Calculated properties

Ag at the Σ5 (210)[001] symmetric tilt grain boundary in fcc Cu, 1.17 solute atoms per nm²; r2SCAN (remark: this method missed its lab check); segregation energy at the most favorable segregation site, referenced to the lowest-energy bulk Cu site (negative means segregation is favorable) -0.59 eV